Computed values

We ran PW91 on wurtzite CdTe (P63mc) and found that its elastic modulus C33 is 64.69 GPa, its elastic modulus C44 is 11.33 GPa, its isotropic Poisson ratio (VRH) is 0.334, its longitudinal wave velocity of the polycrystalline aggregate is 3.117 km s⁻¹, its shear sound speed (polycrystalline) is 1.556 km s⁻¹ and its θD from elastic constants is 157.8 K. As measured, CdTe (F-43m) has a Poisson's ratio of 0.4 and a Debye temperature of 162 K. As measured, CdTe (zincblende, F-43m) has a longitudinal speed of sound of 3.35 km/s and a transverse speed of sound of 1.7 km/s (300 K).
We ran PBEsol on Al2PAs (P3m1) and found that its elastic modulus C33 is 153.6 GPa, its elastic modulus C44 is 37.43 GPa, its isotropic Poisson ratio (VRH) is 0.272, its Vickers hardness HV from an empirical formula is 6.432 GPa, its longitudinal wave velocity of the polycrystalline aggregate is 6.657 km s⁻¹ and its shear sound speed (polycrystalline) is 3.725 km s⁻¹.